Calculated properties

* hexagonal Sc2PdGa3 (space group P6_3/mmc, hexagonal), (10-10) facet, slab thickness = 13.7 Å: HSE06 electron work function 3.50 eV
* La2InGe (space group Amm2), (010) surface, 6.9 Å film: HSE06 (remark: doubtful: the cell's symmetry or starting geometry may have kept it from a lower structure) electron work function 3.23 eV
* orthorhombic IrIn3 (space group Pnma, orthorhombic), (010) facet, slab thickness = 4.2 Å: PBEsol electron work function 3.99 eV
* FeCo2B, (010) film, about 10 Å thick, with Pd for the outermost Co: HSEsol (remark: doubtful) electron work function 4.35 eV
* Ag8Ge (space group I4/mmm), (100) surface, 8.6 Å film: PBEsol electron work function 4.39 eV
* Ni8Te (space group I4/mmm), (001) surface, 5.4 Å film: r2SCAN electron work function 4.77 eV
* tetragonal La2ScAg (space group P4mm, tetragonal), (110) facet, slab thickness = 5.0 Å: r2SCAN electron work function 2.94 eV
* tetragonal Sc4RhGa3 (space group P4/mmm, tetragonal), (110) facet, slab thickness = 9.3 Å: PBEsol electron work function 3.88 eV
* tetragonal Sc2RuZn4 (space group P4/nmm, tetragonal), (100) facet, slab thickness = 16.7 Å: r²SCAN+SOC electron work function 4.07 eV
* TiNb2C2 (space group C2/c), (110) surface, 17.8 Å film: SG4 electron work function 3.48 eV
* tetragonal PtNi3 (space group I4/mmm, tetragonal), (100) facet, slab thickness = 3.6 Å: r2SCAN electron work function 5.19 eV
* hexagonal Ti6CuTe2 (space group P-62m, hexagonal), (10-10) facet, slab thickness = 18.3 Å: HSE06 electron work function 3.70 eV